DFT results

compound & space group & case & method & remark & result \\
\hline
NiCa2N2 & I4/mmm, #139 & +2.4% shear deformation between [001] and [110] & mBJ & - & largest spin moment on one atom 1.218 μB \\
RhIrSi2 & P21/m, #11 & biaxially strained by +1% in the (010) plane & AM05 & doubtful: the average over energy may be far from the value at the Fermi level itself, and can even change the other way & density of states within about 0.2 eV of the Fermi level 0.323 states/eV per atom \\
Ag3Pd3CaSr2Ba3 & C2, #5 & under biaxial strain of +2% in the (100) plane, other dimensions fixed & rev-vdW-DF2 & - & density of states within about 0.4 eV of the Fermi level 0.512 states/eV per atom \\
Li3Ge & Fm-3m, #225 & - & SCAN+rVV10 & - & volume 14.7 Å³ per atom \\
PbCoGdSi2 & Aem2, #39 & - & PET-OMat-S (machine-learned potential) & - & formation energy -0.34 eV per atom \\
ordered InSe0.5S0.5 & - & two-dimensional (2D) nanosheet & LDA+SOC & - & mean electron effective mass 0.19 electron masses \\
Al7Mo6 & R-3m, #166 & uniaxial [0001] strain of +2% & DFT-r2SCAN & - & mean transverse strain -0.403 % \\
MnNaPO5 & P-1, #2 & +1.5% shear deformation between [001] and [010] & DFT-HSE06 & - & calculated smallest direct gap 2.426 eV; largest spin moment on one atom 2.748 μB \\
ZnAg2SiS2Te2 & Cm, #8 & - & DFT-HSE06 & - & energy relative to the Fmm2 order -16.36 meV/atom \\
SbInO3 & Pnma, #62 & - & DFT-HSE06 & - & calculated band gap 2.87 eV \\
In2Ag3 & P-3m1, #164 & - & MACE-MPA-0 (machine-learned potential) & - & elastic constant C44 13.98 GPa; Poisson's ratio (Hill average) 0.394; longitudinal speed of sound in a polycrystal 2.991 km/s; transverse speed of sound in a polycrystal 1.250 km/s; elastic Debye temperature 150.0 K \\
WCuRbO4 & I-4, #82 & - & CHGNet 0.3.0 (machine-learned potential) & - & volume 20.6 Å³ per atom \\